First-principles data

compound  symmetry  case  theory  calculated energy gap [eV]  expt.
zinc-blende BeS  F-43m  (110) surface, 5.2 Å film  WC  3.91  bulk BeS (F-43m): band gap 5.5 eV